Computed values

[PBEsol] NbZrN2 (P-6m2), (11-20) surface, 9.1 Å film: mean nearest-neighbour distance = 2.133 Å, z_max − z_min of the slab's atomic positions = 7.649 Å, shortest interatomic distance d_min = 2.018 Å
[PBEsol] MgZrSb2 (R-3m), (11-20) surface, 4.0 Å film: mean nearest-neighbour distance = 2.810 Å, z_max − z_min of the slab's atomic positions = 2.775 Å, shortest interatomic distance d_min = 2.800 Å
[PBEsol] CdZnS2 (P3m1), (11-20) surface, 7.9 Å film: mean nearest-neighbour distance = 2.346 Å, z_max − z_min of the slab's atomic positions = 6.715 Å, shortest interatomic distance d_min = 2.237 Å
[PBE] (110)-oriented HfZrCrN3 surface (I4mm), 9.0 Å film: mean nearest-neighbour distance = 2.119 Å, z_max − z_min of the slab's atomic positions = 6.845 Å, shortest interatomic distance d_min = 2.058 Å
[LDA] (001)-oriented MgAg2 surface (Immm), 4.4 Å film: mean nearest-neighbour distance = 2.800 Å, z_max − z_min of the slab's atomic positions = 2.833 Å, shortest interatomic distance d_min = 2.800 Å
[LDA] (11-20)-oriented RuNiAl6 surface (P-6m2), 6.3 Å film: mean nearest-neighbour distance = 2.428 Å, z_max − z_min of the slab's atomic positions = 4.452 Å, shortest interatomic distance d_min = 2.297 Å
[PBE+D3(BJ)] Hf2ZrS2Se4 (Cm), sheet, 1 layer: mean nearest-neighbour distance = 2.599 Å, thickness between the outermost atoms = 3.227 Å, cell parameter a = 3.702 Å, b-axis lattice constant = 19.20 Å
[PBEsol] (10-10)-oriented HfC surface (P63mc), 9.8 Å film: mean nearest-neighbour distance = 2.128 Å, z_max − z_min of the slab's atomic positions = 8.911 Å, shortest interatomic distance d_min = 1.992 Å
[PBEsol] Ta2BP, (11-20) film, about 8 Å thick (on the ordered crystal's own axes), with Ga for the outermost B: mean nearest-neighbour distance = 2.313 Å, thickness between the outermost atoms = 8.024 Å, shortest interatomic distance between a substituted site and the remainder of the film = 2.673 Å
[PBE] (100)-oriented TaNbN2 surface (Amm2), 13.3 Å film: mean nearest-neighbour distance = 2.179 Å, z_max − z_min of the slab's atomic positions = 11.65 Å, shortest interatomic distance d_min = 2.035 Å
[PBE] SnSi3C2Ge2 (P3m1), (11-20) surface, 3.6 Å film: mean nearest-neighbour distance = 1.976 Å, z_max − z_min of the slab's atomic positions = 2.913 Å, shortest interatomic distance d_min = 1.791 Å
[PBE] (001)-oriented baddeleyite-type HfO2 surface, 10.5 Å film: mean nearest-neighbour distance = 1.999 Å, z_max − z_min of the slab's atomic positions = 9.991 Å, shortest interatomic distance d_min = 1.971 Å
[PBEsol] (11-20)-oriented CoNiSi4 surface (R-3m), 3.8 Å film: mean nearest-neighbour distance = 2.280 Å, z_max − z_min of the slab's atomic positions = 2.067 Å, shortest interatomic distance d_min = 2.266 Å
[PBE] (10-10)-oriented MgZnO2 surface (R-3m), 3.5 Å film: mean nearest-neighbour distance = 1.987 Å, z_max − z_min of the slab's atomic positions = 2.344 Å, shortest interatomic distance d_min = 1.963 Å
[PBE] KLi2PS4 (I-42m), (100) surface, 16.3 Å film: mean nearest-neighbour distance = 2.307 Å, z_max − z_min of the slab's atomic positions = 15.52 Å, shortest interatomic distance d_min = 2.035 Å
[PBEsol] (11-20)-oriented α-GeTe surface, 8.3 Å film: mean nearest-neighbour distance = 2.771 Å, z_max − z_min of the slab's atomic positions = 6.457 Å, shortest interatomic distance d_min = 2.770 Å
[PBE+D3(BJ)] 6R-PbI2, sheet, 1 layer: mean nearest-neighbour distance = 3.245 Å, thickness between the outermost atoms = 3.812 Å, cell parameter a = 4.549 Å
[PBE] (111)-oriented α′-Ag3In surface (Pm-3m), 7.3 Å film: mean nearest-neighbour distance = 2.975 Å, z_max − z_min of the slab's atomic positions = 5.254 Å, shortest interatomic distance d_min = 2.963 Å
[PBE] (11-20)-oriented ScGaMgO4 surface (R3m), 8.3 Å film: mean nearest-neighbour distance = 1.956 Å, z_max − z_min of the slab's atomic positions = 6.971 Å, shortest interatomic distance d_min = 1.867 Å
[PBEsol] (010)-oriented Pb2Bi2Te5 surface (Cm), 12.7 Å film: mean nearest-neighbour distance = 2.986 Å, z_max − z_min of the slab's atomic positions = 10.59 Å, shortest interatomic distance d_min = 2.906 Å
[PBE] MoCrSiGe (P21), (001) surface, 4.8 Å film: mean nearest-neighbour distance = 2.437 Å, z_max − z_min of the slab's atomic positions = 3.041 Å, shortest interatomic distance d_min = 2.399 Å
[r²SCAN] (110)-oriented cubic double perovskite Ba2CaMoO6 surface, 5.9 Å film: mean nearest-neighbour distance = 2.098 Å, z_max − z_min of the slab's atomic positions = 5.122 Å, shortest interatomic distance d_min = 1.781 Å
[r²SCAN] (100)-oriented tetragonal ZrOS surface, 5.4 Å film: mean nearest-neighbour distance = 2.279 Å, z_max − z_min of the slab's atomic positions = 4.976 Å, shortest interatomic distance d_min = 2.017 Å
[PBE] alpha-PbO2-type GeO2 (Pbcn), (010) surface, 5.4 Å film: mean nearest-neighbour distance = 1.834 Å, z_max − z_min of the slab's atomic positions = 4.964 Å, shortest interatomic distance d_min = 1.829 Å